Formula  Symmetry  System  Theory  Remark  Result
lanthanum aluminum oxide  Imma, no. 74  under biaxial strain of +1.2% in the (001) plane  r²SCAN  -  maximum first-shell bond length around oxygen 1.925 Å; ε_⊥ (normal to the (001) plane) -0.610 %
CoRuAl2  P4/mmm  at 6 GPa  GGA-PBEsol  -  V/N 12.0 A^3/atom
Fe3Lu2Si5  Ibam, no. 72  -  GGA-PBE  -  lowest optical phonon frequency at Γ (imaginary shown as negative) 68.55 1/cm
MoNbZrN3  P21/m, no. 11  ε_[001] = -1%, uniaxial  MACE-MPA-0 (machine-learned potential)  doubtful: it relaxed to a cell whose proportions differ from the given one's by over 8%  elastic strain energy 1.061 meV per atom; uniaxial stress (tension positive) -3.018 GPa